Computed values

* an isolated pair of neutral Mg and Os atoms, lowest electronic state found, head-on collision, by centre-of-mass energy: scalar-relativistic LDA (remark: not checked against measurements; lacks spin-orbit coupling, which matters here) distance of closest approach (at 1 eV) 1.884 Å, distance of closest approach (at 3 eV) 1.740 Å, distance of closest approach (at 10 eV) 1.527 Å, distance of closest approach (at 30 eV) 1.273 Å, distance of closest approach (at 100 eV) 1.008 Å
* an isolated pair of neutral As and Te atoms, lowest electronic state found, head-on collision, by centre-of-mass energy: scalar-relativistic PBE0 (remark: not checked against measurements) distance of closest approach (at 1000 eV) 0.665 Å, distance of closest approach (at 3000 eV) 0.470 Å